Simulation summary

Ga$_3$ScO$_6$ [R3, rhombohedral], under uniaxial strain of +2.25% in the [11$\bar{2}$0] direction by DFT (PBE) → V/N 10.6 A^3/atom